According to optB88-vdW//rev-vdW-DF2, the reaction Ru(CH2CHCH2)2(cod)* + O* → Ru(cyclo[CCH2CH2CHCHCH2CH2CH])(CH2CHCH2)2* + OH* on Ru(0001) (cod: 1,5-cyclooctadiene) (remark: this method puts whole depositions too far uphill) has an energy of reaction with all species adsorbed separately of -1.23 eV. At the LAK on r²SCAN geometries level, an O atom (bonded to 3 In and 1 Zn; 3.43 Å from the defect) at an O vacancy (charge +2; the missing O was bonded to 3 In and 1 Zn; nearest metals In at 2.2 Å, Zn at 2.3 Å, In at 2.4 Å, In at 2.6 Å and Ga at 3.1 Å) in InGaZnO₄ in the amorphous phase (remark: such values missed their lab check; a learned potential made the glass) shows a nuclear quadrupole coupling constant C_Q of ¹⁷O of -3.47 MHz. According to ωB97M-V//ωB97X-D3(BJ), gaseous GaCpCl2 (name: dichloro(cyclopentadienyl)gallium) has a Ga 4s character of the excess-electron orbital in the rearranged anion of 33 %, a Ga 4p character of the excess-electron orbital in the rearranged anion of 26 %, a Cl 3p character of the excess-electron orbital in the rearranged anion of 19 %, a C 2p character of the excess-electron orbital in the rearranged anion of 15 %, an excess-electron MO character beyond the occupied free-atom AO shells in the rearranged anion of 7 % and an excess-electron orbital RMS radius, rearranged anion of 2.1 Å. At the a collision-limit estimate on r²SCAN-D4//PBE0-D3(BJ) level, the gas-phase reaction [Hf(NCO)4]2 → 2 Hf(NCO)4 (remark: not checked against measurements) shows a log10 of an upper bound on the high-pressure rate constant in s⁻¹ at 200 °C of 8.7, a log10 of an upper bound on the high-pressure rate constant in s⁻¹ at 300 °C of 10.4 and a log10 of an upper bound on the high-pressure rate constant in s⁻¹ at 400 °C of 11.6. According to rev-vdW-DF2, MoOF₂* dissociation to MoOF* + F* at the (110) surface of molybdenum (remark: this method missed its lab check) has an activation barrier relative to the adsorbed reactant of 0.49 eV. At the DD-r²SCAN level, Siᵢ in 4H-SiC (minimum-energy configuration at every charge state) (remark: not checked against measurements) shows a (0/2−) level relative to the valence band maximum of 3.29 eV, a pressure coefficient of the (0/-2) charge transition level with respect to the valence band edge of 19 meV/GPa and a pressure coefficient of the energy separation from the (0/-2) level up to the CBM of -16 meV/GPa. At the transition-state theory with Eckart tunneling on ωB97M-V//ωB97X-D3(BJ) level, the gas-phase protolysis TiCpCl3 + CH3OH → Ti(CH3O)CpCl2 + HCl (remark: this method missed its lab check on rates) shows a decadic logarithm of the reaction rate constant in cm³ per molecule per second at 100 °C in the high-pressure limit of -20.3, a decadic logarithm of the reaction rate constant in cm³ per molecule per second at 200 °C in the high-pressure limit of -19.3, a decadic logarithm of the reaction rate constant in cm³ per molecule per second at 300 °C in the high-pressure limit of -18.6 and a decadic logarithm of the reaction rate constant in cm³ per molecule per second at 400 °C in the high-pressure limit of -18.1. According to scalar-relativistic MP2, an isolated pair of neutral Be and Ba atoms (lowest electronic state found, relative to the separate atoms) (remark: not checked against measurements) has an interatomic potential energy U(r) at r = 0.4 Å of 911.7 eV, an interatomic potential energy U(r) at r = 0.45 Å of 682.5 eV, an interatomic potential energy U(r) at r = 0.6 Å of 309.2 eV, an interatomic potential energy U(r) at r = 0.7 Å of 192.6 eV, an interatomic potential energy U(r) at r = 0.8 Å of 126.4 eV and an interatomic potential energy U(r) at r = 0.9 Å of 86.52 eV. At the r²SCAN with HSE06 band edges level, Ptᵢ in cubic Y₂O₃ (remark: a lower state may be missing; such peaks were too low in GaN) shows an emission maximum assuming radiative electron capture by a center of charge +2 of 1.36 eV. According to RPBE, C at the coincidence-site interface formed by Ru(0001) and WC-structure TaN(0001) with N termination (area per solute 1.01 nm², supercell with 16:13 surface cells, rotation angle 13.9°, in-plane strains in TaN of 2.2% and 2.2%) (remark: the same calculation in r2SCAN missed its lab check; an idealized interface, with no sites tried inside the TaN; the fracture surfaces are metastable) has a change in Griffith work of interfacial separation per solute atom (Rice-Wang, negative if embrittling), solute on the ruthenium fracture surface of -1.00 eV. At the optB88-vdW//r²SCAN+rVV10 level, the reaction [C4H9S]* + RuO4 → [C4H9S]ORuO3* at a full inhibitor layer of butanethiol (bound by BuSH → C4H9S* + ½ H2; 5.6 per nm²) on clean TiN(100) (1.78 nm² of surface per supercell) (remark: not checked against measurements; other bonds change too; the reference layer relaxed to a lower form) shows a reaction energy from the separated reactants to the adsorbed products of -2.16 eV. According to transition-state theory on HSE06-D3(BJ)//r²SCAN+rVV10, the reaction PH3(g) + Cl* → PH2* + HCl(g) (exchange with a surface group; the two bonds swap partners) at a surface Si atom on Cl-terminated Si(001)-(2×1) (slab model with a 2.36 nm² lateral cell) (remark: not checked against measurements) has a lg(r/s⁻¹) per free surface site, gas → TS, 1 Torr, 400 °C of -3.2, a lg(r/s⁻¹) per free surface site, gas → TS, 1 Torr, 600 °C of -1.9, a lg(r/s⁻¹) per free surface site, gas → TS, 1 Torr, 800 °C of -1.0 and a lg(r/s⁻¹) per free surface site, gas → TS, 1 Torr, 1000 °C of -0.4. According to r²SCAN-D4//ωB97X-D3(BJ), the gas-phase ion-pair formation e⁻ + SiMe3(NEt2) → SiMe2(NEt2)⁺ + CH3⁻ + e⁻ (remark: not checked against measurements) has a thermochemical reaction threshold ΔE(0 K) of 9.05 eV. According to r²SCAN+rVV10, an isolated slab with 4 metal-atom layers built from bulk ferroelectric Pca21 ZrO₂ in the (001) orientation ([001] polar axis, fluorine replacing oxygen 2 for 1, 2 O replaced per 27 Å² on each face, face polarity from the unrelaxed cut) (remark: not checked against measurements; the film left that phase as it relaxed, and what it became depends on the search) has an interplanar spacing of cation planes 1 and 2, indexed from the surface the polarization points toward of 2.822 Å, an interplanar spacing of cation planes 2 and 3, indexed from the surface the polarization points toward of 2.349 Å and an interplanar spacing of cation planes 3 and 4, indexed from the surface the polarization points toward of 2.823 Å. At the ωB97M-V//ωB97X-D3(BJ) level, the gas-phase ion-pair formation e⁻ + Sn(NHMe)(NEtMe) → Sn(NHMe)⁻ + NEtMe⁺ (rearranged) + e⁻ (remark: not checked against measurements) shows a thermochemical reaction threshold ΔE(0 K) of 7.25 eV. At the rev-vdW-DF2 level, an ordered monolayer of the alcohol C18H38O (R-OH → RO* + H*, R = octadecyl, H* on a surface anion) on adsorbate-free anatase TiO₂(101) (remark: this kind of calculation missed its lab check; at one density or more, protons moved, so the layer isn't quite the equation's product) shows a grafting density σ with minimum energy per molecule (σ = 2.58, 3.45 or 5.17) of 5.17 molecules/nm².